DFT results

BaZrN<sub>2</sub> (space group I-42d) by GGA-PBEsol -> ΔE<sub>f</sub> -1.34 eV atom⁻¹
SnWMoTe<sub>6</sub> (space group Cm) by LDA -> average DOS within approximately ±0.2 eV of the Fermi level 0.343 states/eV per atom